First-principles data

When the band of the symmetric N-H stretch of weakly hydrogen-bonded NH2 bonded to Hf and Si (the lower in wavenumber of 2 such; one mode per cell) at the reacting site before the step N-HfCl(NH2)2* + NH3 → N-Hf(NH2)3* + HCl (earlier: HfCl4 binds at N-H and loses Cl as HCl, then NH3 replaces the grafted group's Cl with NH2, releasing HCl (twice)) on β-Si3N4(0001) with 6.0 NH2/nm² and 6.0 NH/nm² (1.5 nm² cell) is calculated with DFT (PBEsol) (remark: not checked against measurements), the infrared intensity I⊥ (per cell, field perpendicular to the surface plane) is 32 km/mol. We ran rev-vdW-DF2 on the band of the O-H stretch of hydrogen-bonded OH bonded to Ga and In (the lower in wavenumber of 2 such; one mode per cell) at the reacting site after the step O-H* + WF6 → O-WF5* + HF on a-InGaZnO4 (6.9 OH/nm²) (1.2 nm² cell) (remark: not checked against measurements; one small patch, and a learned potential made the glass; the product may have lower forms) and found that its infrared intensity I⊥ (per cell, field perpendicular to the surface plane) is 12 km/mol. We ran rev-vdW-DF2 on the band of the symmetric Rh-Ti stretch of Ti bonded to two Cl and four Rh (mixed with the symmetric Ti-Cl stretch of Cl bonded to Rh and Ti; one mode per cell) at the reacting site after the step TiCl3* → TiCl2* + Cl* (earlier: TiCl4 dissociates at its bond to Cl) on bare (111)-oriented Rh (1.0 nm² cell) (remark: not checked against measurements; the product may have lower forms) and found that its infrared intensity I⊥ (per cell, field perpendicular to the surface plane) is 11 km/mol. When the band of the antisymmetric deformation of CH3 bonded to C (2 modes per cell) at the reacting site after the step Hf-O-H* + ZnEt2 → Hf-O-ZnEt* + C2H6 (earlier: HfCl4 binds at O-H and loses Cl as HCl, then H2O replaces the grafted group's Cl with OH, releasing HCl (three times)) on α-cristobalite SiO2(101) with a single-silanol density of 4.9 nm⁻² (1.6 nm² cell) is calculated with DFT (PBEsol) (remark: not checked against measurements; another conformer than in r2SCAN+rVV10; the product may have lower forms), the infrared intensity I⊥ (per cell, field perpendicular to the surface plane) is 1.8 km/mol. We ran r2SCAN+rVV10 on the band of the rock of CH3 bonded to Si (the 3rd highest in wavenumber of 3 such; one mode per cell) at the reacting site after the step N-H* + SiMe3(NMe2) → N-SiMe3* + HNMe2 on GaN(10-10), with one NH2 on each top Ga and one H on each top N (1.0 nm² cell) (remark: not checked against measurements; the product may have lower forms) and found that its infrared intensity I⊥ (per cell, field perpendicular to the surface plane) is 0.2 km/mol. When the band of the antisymmetric deformation of CH3 bonded to Si (mixed with the antisymmetric deformation of CH3 bonded to Al; 4 modes per cell) at the reacting site after the step SiMe3* → SiMe2* + Me* (earlier: SiMe3(NMe2) dissociates at its bond to NMe2) on bare (111)-oriented Al (1.1 nm² cell) is calculated with DFT (PBEsol) (remark: not checked against measurements; the product may have lower forms), the infrared intensity I⊥ (per cell, field perpendicular to the surface plane) is 1.9 km/mol. We ran rev-vdW-DF2 on the band of the C-H stretch of CH bonded to two C and Ru (the higher in wavenumber of 2 such; 3 modes per cell) at the reacting site after the step aniline → NHPh* + H* (aniline dissociates at a bond to H) on bare Ru(0001) (1.0 nm² cell) (remark: not checked against measurements; the product may have lower forms) and found that its infrared intensity I⊥ (per cell, field perpendicular to the surface plane) is 0.6 km/mol. When the band of the C-C stretch of CH bonded to two C and W (mixed with the bend of CH bonded to two C and two W; bend of CH bonded to two C and W; the highest in wavenumber of 3 such; one mode per cell) at the reacting site after the step aniline → NHPh* + H* (aniline dissociates at a bond to H) on bare W(110) (1.1 nm² cell) is calculated with r2SCAN+rVV10 (remark: not checked against measurements; the product may have lower forms), the infrared intensity I⊥ (per cell, field perpendicular to the surface plane) is 0.0 km/mol. We ran DFT (PBEsol) on the band of the torsion of SiH bonded to Si (mixed with the bend of H bonded to two Si; one mode per cell) at the reacting site after the step SiH2CH3* → SiH* + CH4(g) (at two bonded surface atoms (Si-SiH2CH3 and Si-H)) on otherwise H-terminated Si(110) (1.3 nm² cell) (remark: not checked against measurements; the product may have lower forms) and found that its infrared intensity I⊥ (per cell, field perpendicular to the surface plane) is 0.7 km/mol. We ran rev-vdW-DF2 on the band of the skeletal bend at CH bonded to two C and two Mo (mixed with the bend of CH bonded to two C and two Mo; the higher in wavenumber of 2 such; one mode per cell) at the reacting site before the step C5H5* → C5H4* + H* (earlier: Cp is adsorbed alone) on bare Mo(110) (1.1 nm² cell) (remark: not checked against measurements) and found that its infrared intensity I⊥ (per cell, field perpendicular to the surface plane) is 0.0 km/mol. When the band of the antisymmetric deformation of CH3 bonded to N (8 modes per cell) at the reacting site after the step SiMe2(NMe2)2 → SiMe2(NMe2)* + NMe2* on bare (-111) surface of monoclinic HfO2 (1.3 nm² cell) is calculated with r2SCAN+rVV10 (remark: not checked against measurements; the product may have lower forms), the infrared intensity I⊥ (per cell, field perpendicular to the surface plane) is 14 km/mol. We ran DFT (PBEsol) on the band of the wag of SH2 bonded to Zn (mixed with the rock of SH2 bonded to Zn; the 2nd highest in wavenumber of 3 such; one mode per cell) at the reacting site after the step S-H* + MoO2Cl2 → S-MoO2Cl* + HCl on zincblende ZnS(110) surface with one H2S adsorbed per surface Zn atom and 1/3 of the molecules dissociated to SH + H (1.2 nm² cell) (remark: not checked against measurements; the product may have lower forms) and found that its infrared intensity I⊥ (per cell, field perpendicular to the surface plane) is 1.0 km/mol.